DFT results

According to r2SCAN ΔSCF, an O atom (neighbours Ga at 1.86 Å (which has 4 O), In at 2.06 Å (6 O), In at 2.17 Å (6 O); 3.73 Å from the defect) at an O vacancy with one H 4.1 Å away (charge -1; as H on metal; the missing O was bonded to 3 In and 1 Ga; the metals nearest to the vacant site are In at 1.6 Å, In at 1.7 Å, In at 2.5 Å, In at 3.3 Å and In at 3.4 Å) in amorphous InGaZnO_x (In/Ga/Zn molar ratio 4/1/1) (remark: not checked against measurements; a learned potential made the glass; it may ionize in a larger cell; metals trap two of the electrons, and in HSE06 such forms are almost never as stable as charge +1; without the cell's charged background, about 0.2 eV higher per unit of positive charge) has a core-level O 1s binding-energy shift (relative to its element's mean in the defect-free film) of -0.40 eV.
According to RPBE//rev-vdW-DF2, CH2 on CH2CHCHCH2/Ru(0001) at a precoverage of 2.0 CH2CHCHCH2/nm² (periodic surface cell of 1.02 square nanometres) (remark: the same calculation in rev-vdW-DF2 missed its lab check on clean surfaces) has a formation energy (against CH4(g) and H2(g)) of 1.10 eV and a change in adsorption energy from the clean surface (positive if weaker) of 0.16 eV.
According to HSE06 hybrid DFT, a complex of sulfur at the oxygen position and tungsten at the hafnium position in baddeleyite-type hafnium dioxide (charge +1, spin 1/2, on the O site with 4 Hf at a mean 2.20 Å, about C1 symmetry, nucleus: O with 1 W at 1.95 Å and 2 Hf at 2.10 Å, 1.95 Å from the atom with the most spin) has a principal ¹⁷O hyperfine value (smallest in size) of 4.51 MHz, a principal ¹⁷O hyperfine value (middle in size) of 6.62 MHz, a principal ¹⁷O hyperfine value (largest in size) of -11.0 MHz and a core-polarization part of the isotropic ¹⁷O hyperfine coupling of 2.44 MHz.
According to r2SCAN on HSE06 geometries, a complex of boron at the carbon position and sulfur at the carbon position in 4H-silicon carbide (4H, charge state 0, spin 1/2, hk configuration on the C sublattice, near-C1 symmetry) (remark: probably depends on the cell's size) has a net spin on all the B atoms of 0.00 electrons, a net spin on all the C atoms of 0.27 electrons, a net spin on all the S atoms of 0.02 electrons and a net spin on all the Si atoms of 0.71 electrons.
At the RPBE ΔSCF on r2SCAN+rVV10 geometries level, a C atom (in CH3; bonded to 3 H, and to Si of the surface) of reacted InMe3 (split into CH3In (on Co and Si), CH3 (on Co and Si) and CH3 (on Si)) on bare CoSi2(111), ending in a Si-Co-Si trilayer (coverage 0.91 per nm²) (remark: its lab check passed, but had no case like this; other products may be lower) shows a core-level C 1s binding energy (from the Fermi level, calibrated to one measured line) of 283.52 eV.
According to DFT (PBEsol), the band of the skeletal bend at CH bonded to two C and Ru (mixed with the antisymmetric Ru-C stretch of CH bonded to two C and Ru; one mode per cell) at the reacting site after the step O-H* + Ru(EtCp)2 → O-Ru(EtCp)* + EtCpH on hydroxylated alpha-Al2O3 (0001) carrying 15.3 × 10¹⁴ bridging OH/cm² (slab model with a cell area of 1.4 nm²) (remark: such values missed their lab check in r2SCAN+rVV10; the product may have lower forms) has a harmonic wavenumber of 564 cm-1.
At the HSE06 hybrid DFT level, an As dangling bond (backed by two Ga and one As) with S in place of the As near the interface of Al2O3 on As-terminated GaAs(001) (1.2 Å from interface 2 on the GaAs side, bottom As-terminated GaAs(001) surface in contact with Al2O3) (remark: one site in one model; this method missed its lab check) shows an isotropic As-75 hyperfine coupling of the atom with the most spin (charge state -1) of 270.1 MHz.
At the DD-RSH-CAM level, scandium at the germanium position in cristobalite-like germanium diselenide (I-42d, No. 122) shows a distance from the Sc atom to its nearest neighbour, Se (charge +1) of 2.54 Å, a displacement of the Sc atom from the lattice site (charge +1) of 1.78 Å, a distance from the Sc atom to its nearest neighbour, Se (charge -1) of 2.55 Å and a displacement of the Sc atom from the lattice site (charge -1) of 0.01 Å.
According to LAK on r2SCAN geometries, an O atom (bonded to 2 Ga and 1 Zn at 1.84 to 2.04 Å) in amorphous Ga-Zn oxide (Ga:Zn = 2:1) (defect-free, quenched sample 5) (remark: such values missed their lab check; a learned potential made the glass) has a quadrupole coupling C_Q of ¹⁷O of 4.59 MHz.
At the ωB97M-V/SMD//B3LYP-D4 with no outer waters level, aqueous [Ir(C3H4N2)(H2O)5]³⁺ (octahedral, singlet, ligand bound by 1 ring N, protonated at ring N; ligand, in any protonation state: pyrazole) shows a Wiberg bond order from Ir to the ligand's ring N of 0.53, a lowest Wiberg bond order from Ir to water of 0.32 and a highest Wiberg bond order from Ir to water of 0.39.
According to r2SCAN meta-GGA, an In atom (with a share of the trapped electrons; neighbours O at 2.07, 2.09 and 2.20 Å; nearest metal In at 2.86 Å; 1.93 Å from the defect) at an O vacancy (charge 0; the missing O was bonded to 4 In; nearest metals In at 1.5 Å, In at 1.9 Å, In at 2.4 Å, In at 2.6 Å and In at 3.7 Å) in amorphous InGaZnO_x (In/Ga/Zn molar ratio 10/1/1) (remark: a learned potential made the glass; includes a lasting rearrangement of the glass) has a gain of s electrons in the atom's sphere (relative to the same atom without the defect) of 0.14.
According to HSE06 hybrid DFT, a Ge3≡Ge• dangling bond near the Al2O3/Ge(001) interface (0.7 Å into the Ge from interface 1, the upper (001) face of Ge against Al2O3, total charge 0, reaction: Ge-H + H2O → Ge-OH + H2) (remark: one path at one site in one model; an end point may not be fully relaxed; more than one step, with one saddle converged; the path dips below its start; not checked against measurements) has a forward barrier of 1.20 eV.
According to transition-state theory on rev-vdW-DF2//r2SCAN+rVV10, the ligand transfer F* + AlCl(CH3)2 → Cl* + AlF(CH3)2, which hands Cl to a top Si atom (originally bonded to 3 N and 1 F) on β-phase Si3N4(0001) with surface densities of 6.0 nm⁻² for fluorine and 6.0 nm⁻² for NH (in-plane supercell area: 1.50 nm2) (remark: r2SCAN+rVV10 missed its lab check on barriers; a higher saddle may lie on the way) has a log10 of the rate of crossing the barrier in s⁻¹ (from the gas at 1 Torr, per free site, 150 °C) of -9.3, a log10 of the rate of crossing the barrier in s⁻¹ (from the gas at 1 Torr, per free site, 250 °C) of -7.6, a log10 of the rate of crossing the barrier in s⁻¹ (from the gas at 1 Torr, per free site, 350 °C) of -6.4, a log10 of the rate constant of crossing the barrier in s⁻¹ (from the adsorbed state, 150 °C) of -5.0, a log10 of the rate constant of crossing the barrier in s⁻¹ (from the adsorbed state, 250 °C) of -1.7 and a log10 of the rate constant of crossing the barrier in s⁻¹ (from the adsorbed state, 350 °C) of 0.4.
According to TASK, an O vacancy near the interface of orthorhombic Hf0.5Zr0.5O2(100) on amorphous SiO2 (a-SiO2 side of interface 1, d = 0.6 Å) (remark: one site in one model; shallow levels aren't counted; includes a wider rearrangement of the stack) has a stable charge with the Fermi level at the VBM of orthorhombic Hf0.5Zr0.5O2 of 2 e and a stable charge with the Fermi level at the CBM of orthorhombic Hf0.5Zr0.5O2 of 0.00 e.
According to r2SCAN meta-GGA, cubic rocksalt (B1) ZnO doped with zirconium on 2.08% of the cation sites, charge-balanced by vacancies on 2.08% of the cation sites (zero pressure, one Zn46ZrO48 SQS) (remark: not checked against measurements) has a lattice constant a of 4.275 Å.
At the transition-state theory on r2SCAN+rVV10 level, a single Hf adatom on the Mo(211) surface (remark: this method missed its lab check on barriers; the program warned about an electronic state; the slab's magnetism may be an artefact; the prefactor is assumed, and may be tenfold off) shows a rate per path of exchange with a surface atom (25 °C) of 5.6e-15 s⁻¹, a rate per path of exchange with a surface atom (100 °C) of 1.2e-09 s⁻¹, a rate per path of exchange with a surface atom (250 °C) of 0.0014 s⁻¹ and a rate per path of exchange with a surface atom (400 °C) of 3.2 s⁻¹.